Computed values

compound & space group & case & method & remark & result \\
\hline
RuSi & Pm$\bar{3}$m, No. 221 & vacancy-assisted tantalum migration, substituting for Si, as a complex with a vacant Si site & PBEsol on r2SCAN geometries & not checked against measurements; activation energies built on it missed their lab check & migration barrier (in all three dimensions) 4.47 eV; top of the highest hop in which the guest moves (above the lowest guest-vacancy pair) 4.47 eV \\
rutile SnO$_{2}$ & - & yttrium on the tin site, μ$_{tot}$(q = +1) = 2 μB, μ$_{tot}$(q = 0) = 1 μB & hybrid DFT (HSE06) & from an extrapolated curve; such values missed their lab check & relaxation energy (charge +1, from the geometry of charge 0) 1.11 eV; Huang Rhys factor (charge +1, from the geometry of charge 0) 38 \\
amorphous oxide of In and Ga in the atomic ratio 2:1 & - & O atom (neighbours Ga at 1.86 Å (which has 3 O), In at 2.06 Å (5 O), In at 2.11 Å (5 O); 2.39 Å from the defect) at an O vacancy (charge 0; the missing O was bonded to 2 In and 1 Ga; nearest metals Ga at 1.6 Å, In at 1.9 Å, In at 2.6 Å, Ga at 3.1 Å and In at 3.6 Å) & DFT (r2SCAN) & such values missed their lab check; a learned potential made the glass & quadrupole coupling C_Q of ¹⁷O 6.31 MHz; field-gradient asymmetry η 0.44 \\
F_i in low-density a-InGaZnO$_{4}$ (ρ = 4.75 g/cm³) & - & site where it relaxes to a fluoride ion in charge state -1, F coordinated to two In atoms at 2.10 and 2.23 Å, E$_{F}$ at the CBM, relative to ½F$_{2}$ & DD-PBE0 & a learned potential made the glass; not checked against measurements; one site in one model; includes a lasting rearrangement of the glass & formation energy (charge -1) -4.59 eV \\
second transition state in the aqueous cleavage of the Si-O bond of SiF-O at a corner of the cube Si8O12, whose other corners bear H (a cluster model of SiO2) by water & - & 3 further explicit waters, in pure water, associative path; at this point: Si-O breaks and 2 H transfers & ωB97M-V/SMD//B3LYP-D4 & - & Si-O Wiberg bond order (bond to the leaving group) 0.38; intrinsic atomic orbital charge on the central Si 1.92 e; intrinsic atomic orbital charge on the leaving O -0.92 e \\
clean α-quartz SiO$_{2}$(0001) with its dangling bonds closed by Si-O-Si linkages & - & reaction ZrCp(NMe2)3 → Zr(C5H5)(NMe2)2* + NMe2* (dissociative adsorption), 1.44 nm² supercell & r2SCAN+rVV10 & - & zero-point correction to the adsorption energy before reaction 0.01 eV \\
polar orthorhombic (Pca21) HfO2 with Sc on 6.25% of the cation sites and Mo on 3.12% of the cation sites & - & stress-free, one quasi-random Hf29Sc2MoO64 cell, uniform polarization reversal through the tetragonal structure & r2SCAN+rVV10 & this method missed its lab check; real films switch at far lower fields & intrinsic coercive field from the path's steepest slope (forward) 16.0 MV/cm; intrinsic coercive field from the path's steepest slope (backward) 15.9 MV/cm \\
Rh(EtCp)(chd) adsorbed on Rh(211) precovered with 7.3 CO per nm² & - & 1.78 nm² cell, chd: 1,3-cyclohexadiene & r2SCAN+rVV10//rev-vdW-DF2 & the same calculation in rev-vdW-DF2 missed its lab check on clean surfaces; the slab's lower magnetic state isn't used & adsorption energy (negative if bound) -3.23 eV \\
hydrogenated silicon-rich silicon nitride (SRN, a-SiN:H, H atomic fraction 13%) represented by Si$_{52}$N$_{56}$H$_{16}$ & - & reaction Si-H + HCl → Si-Cl + H2 of one molecule with one Si-H bond, 1.48 Å bond taken as typical, attacked Si (1 H, 2 N, 1 Si), leaving H (1 Si) & r2SCAN on r2SCAN+rVV10 geometries & barely checked against measurements; the glass is a bond-switching model; probably about 0.2 eV too low, to judge by coupled cluster on molecules; the highest of 2 saddles; a higher saddle may lie on the way & transition-state energy (relative to the free gas and the empty glass) 1.84 eV; activation barrier (from the molecule's lowest state beside the bond) 1.03 eV \\
the gas-phase ligand exchange VCl4 + Si2H6 → VHCl3 + SiH3SiH2Cl & - & - & CCSD(T)//ωB97X-D3(BJ) & not checked against measurements & reaction enthalpy at 298 K 48.0 kJ/mol \\
wurtzite GaN & - & beryllium on the gallium site paired with indium on the gallium site, charge 0, spin 1/2, about C1 symmetry, nucleus: In with 4 N at 2.10 to 2.12 Å, part of the defect, 3.82 Å from the atom with the most spin & hybrid DFT (HSE06) & - & net spin on the atom (in its Voronoi cell) 0.000 electrons \\
Tl-doped 4H-SiC (P6₃mc, 1.56% of C sites substituted, 7.6×10²⁰ cm⁻³) & - & ordered neutral h-site dopants, 4 Si neighbors, undoped-host lattice (r2SCAN), site sym. 3m, w/o SOC & HSE06 on r2SCAN geometries & not checked against measurements; another form is close in energy, and other methods may prefer it & theoretical mean energy of the lowest majority-spin Tl p level in the gap (above the valence band edge) 1.27 eV; theoretical bottom of the lowest majority-spin Tl p level in the gap (above the valence band edge) 1.23 eV; theoretical top of the lowest majority-spin Tl p level in the gap (above the valence band edge) 1.31 eV; filling of the lowest majority-spin Tl p level in the gap 100 %; share on Tl of the lowest majority-spin Tl p level in the gap 32 % \\
*MoO$_{2}$Br$_{2}$ → *MoO$_{2}$Br + *Br on CO*-precovered Mo(110), 10.7 CO* nm⁻² & - & surface cell area 1.12 nm² & RPBE//rev-vdW-DF2 & the saddle has no imaginary mode on a rigid slab; any barrier to entering the layer is left out & energy of the transition state relative to the gas-phase reactant 2.77 eV \\
2H-MoS$_{2}$:Os (P63/mmc, [Os] = 7.7×10²⁰ cm⁻³, 4.17% of Mo sites) & - & bulk layered crystal, periodic neutral dopants, undoped r2SCAN+rVV10 lattice, site symmetry mm2, no SOC & r2SCAN on r2SCAN+rVV10 geometries & not checked against measurements; other states lie between the host-like edges & theoretical change in the band gap on doping (between the host-like band edges) 0.054 eV \\
β-phase ZrF$_{4}$(100) with a single added ZrF$_{4}$ unit & - & reaction Zr(HCOO)2* + 2 F* → ZrF2(HCOO)2(g) at the added Zr atom (originally bonded to 6 F), 1.54 nm² surface cell & HSE06-D3(BJ)//r2SCAN+rVV10 & not checked against measurements & desorption energy of the etch product 2.87 eV \\
H transfer to the surface (Si$_{3}$H$_{8}$* → SiH$_{3}$SiHSiH$_{3}$* + H*) on the Si-terminated (112) slab of tetragonal MoSi$_{2}$ with a preadsorbed F layer of 14.5 atoms nm⁻² & - & surface cell area 1.24 nm² & harmonic transition-state theory on RPBE//rev-vdW-DF2 & the layer has a lower arrangement that the search missed; the surface itself rearranges; counts from the reactant's rearranged layer; may include a further rebuilding of the surface & log10 of the reaction probability per collision from the gas (300 °C, if the layer doesn't block it) -22.6 \\
amorphous oxide of Ga and Zn in the atomic ratio 2:1 & - & O atom (neighbours Ga at 1.92 Å (which has 5 O), Ga at 1.94 Å (3 O), Zn at 2.02 Å (4 O), Zn at 2.05 Å (4 O); 2.94 Å from the defect) at an O vacancy holding one H (charge +1; as H on metal; the missing O was bonded to 2 Ga and 2 Zn; nearest metals Ga at 2.2 Å, Zn at 2.4 Å, Ga at 2.4 Å, Zn at 2.6 Å and Ga at 3.5 Å) & HSE06 ΔSCF on r2SCAN geometries & not checked against measurements; a learned potential made the glass; without the cell's charged background, about 0.2 eV higher per unit of positive charge & core-level O 1s binding-energy shift (relative to its element's mean in the defect-free film) -0.02 eV \\
W & Im-3m & randomly placed Zr atoms on W sites, 3.0 per 100 lattice sites & DFT (PBEsol) & - & typical distance from Zr to the nearest Zr 5.37 Å; typical distance from Zr to the nearest W 2.76 Å; typical distance from W to the nearest W 2.71 Å \\
hydroxylated wurtzite ZnO(0001), with 5.6 bridging OH per nm² & - & surface Zn atom (bonded to 4 O; 1.3 Å below the adsorbate-free surface's top heavy atom; one of 2 alike) beside intact adsorbed Cl2, coverage 0.92 per nm² & r2SCAN+rVV10 & the slab has an unscreened polarization field; partly dissociated, with a bond stretched by over 18%; at best metastable, as a reacted form is lower; a bond of the surface opens & shortest bond length Zn-O 1.97 Å; longest bond length Zn-O 2.21 Å \\
LaAlO$_{3}$ in the amorphous state & - & reaction Al-O + NH3 → Al-NH2 + H-O of one molecule with one Al-O bond, attack at Al with 4 O nearest neighbors, breaking a typical 1.79 Å bond to O, which has 2 Al and 1 La neighbors and bond angles of 93° and 126° with that bond & r2SCAN+rVV10 & this method missed its lab check on reaction energies; a learned potential made the glass; other bonds change too; the search is unsure in glasses with a metal; the attacked bond doesn't fully break; includes a lasting rearrangement of the glass & free energy of reaction (each gas at 1 bar, 25 °C) 1.66 eV; free energy of reaction (each gas at 1 bar, 400 °C) 2.31 eV; free energy of reaction (each gas at 1 bar, 900 °C) 3.14 eV \\
Ta & Im$\bar{3}$m, No. 229 & Zr on Ta's site at the 1/2⟨111⟩ 71° mixed dislocation, 1/2⟨111⟩(110) slip system, dislocation line along ⟨111⟩, one defect every 8.5 Å along the dislocation & DFT (PBEsol) & the same calculation in r2SCAN missed its lab check & binding energy to the dislocation (positive if they attract) 0.55 eV \\
Ti(N(CH3)2)2Cl2 adsorbed on Al-terminated γ-TiAl(110) precovered with 5.8 C2H5 per nm² & - & 1.37 nm² cell & rev-vdW-DF2 & this method missed its lab check on clean surfaces; the surface itself rearranges; may include a further rebuilding of the surface & adsorption energy (negative if bound) -0.57 eV \\
CaF$_{2}$ (111) & - & reaction Ca* + 2 F* + 2 HBr(g) → Ca vacancy + CaBr2(g) + 2 HF(g) at a top Ca atom (originally bonded to 7 F), 1.52 nm² surface cell & HSE06-D3(BJ)//r2SCAN+rVV10 & r2SCAN+rVV10 missed its lab check on which materials etch & overall reaction energy per atom removed 5.62 eV \\
gaseous Rh(MeCp)(CO) & - & name: carbonyl(methylcyclopentadienyl)rhodium & G0W0@ωB97X-D3(BJ)//ωB97X-D3(BJ) & not checked against measurements; a ground state's spin is unsure & binding energy of occupied level 13 (counted from the highest, with levels of like energy grouped) 14.9 eV; binding energy of occupied level 14 (counted from the highest, with levels of like energy grouped) 15.2 eV; binding energy of occupied level 15 (counted from the highest, with levels of like energy grouped) 17.0 eV; binding energy of occupied level 16 (counted from the highest, with levels of like energy grouped) 18.1 eV; binding energy of occupied level 17 (counted from the highest, with levels of like energy grouped) 18.2 eV; binding energy of occupied level 18 (counted from the highest, with levels of like energy grouped) 21.5 eV \\